Calculated properties

conversion of Si(CH3)3(OSiH3) and HF to SiF(CH3)3 and SiH3(OH) in an aqueous medium, 1 molar in pure water, molecules treated as undissociated, explicit solvent omitted by PBE0-D3(BJ)/SMD//B3LYP-D4 (remark: checked against only a few measurements; the continuum hydrates HF too weakly) → free energy of reaction ΔGr (T = 25 °C) -34.0 kJ/mol
the first transition state in the aqueous cleavage of the Si-O bond of Si(OSiH3)(OH)F-OSiH3 (a cluster model of SiO2) by HF2⁻, 3 further explicit waters, etchant at 1 mol/L, associative path; at this point: Si-F forms and 2 H transfers by B3LYP-D4/C-PCM → Si–O(leaving group) distance 1.628 Å, imaginary frequency (absolute value) 159 cm-1, length of the partially formed Si-F bond 2.295 Å, ∠(forming bond, bond to LG) 80 degrees
gas-phase dissociative ionization e⁻ + SnEt3Cl → SnEt2Cl + C2H5⁺ + 2 e⁻ by B2GP-PLYP-D3(BJ)//ωB97X-D3(BJ) (remark: not checked against measurements) → thermodynamic threshold (T = 0 K) 10.79 eV
amorphous GaZnO_x (Ga/Zn = 1/1), O atom (bonded to 2 Ga and 1 Zn; 3.21 Å from the defect) at interstitial H (charge +1; as a hydroxyl; nearest metals Ga at 2.4 Å, Ga at 2.4 Å, Ga at 2.9 Å, Ga at 3.1 Å and Ga at 3.7 Å) by r²SCAN (remark: not checked against measurements; a learned potential made the glass; without the cell's charged background, about 0.2 eV higher per unit of positive charge; with the core hole its sign may differ) → initial-state chemical shift of the O 1s binding energy from its mean in the defect-free film 0.59 eV, O 1s binding energy shift without final-state effects, relative to the same atom in the absence of the defect 0.22 eV